## Au3Cu/SiGe (001)
r²SCAN results
interface energy per unit area: 0.43 J m⁻²

## TiN/In2AsP (001)
r²SCAN results
interface energy per unit area: 1.58 J m⁻²

## ScSi/AlAs (001)
r²SCAN results
interface energy per unit area: 0.41 J m⁻²

## VGe2/diamond (111)
r²SCAN results
interface energy per unit area: 2.52 J m⁻²

## YZn12/ZnSe (110)
r²SCAN results
interface energy per unit area: 0.69 J m⁻²

## AuIn2 on Ge(001)
r²SCAN results
interface energy per unit area: 0.71 J m⁻²

## MoB on Ge(111)
r²SCAN results
interface energy per unit area: 1.60 J m⁻²

## Sc5Pb3 on Si(001)
r²SCAN results
interface energy per unit area: 0.29 J m⁻²

## ErAs/InGaAs2 (001)
r²SCAN results
interface energy per unit area: 1.20 J m⁻²

## ScGa3/AlGaN2 (000-1)
r²SCAN results
interface energy per unit area: 0.79 J m⁻²

## Ti5Si3/CdS (0001)
r²SCAN results
interface energy per unit area: -0.37 J m⁻²

## ErSi/Si (110), with Y segregated at the interface
r²SCAN results
interface energy per unit area: 0.44 J m⁻²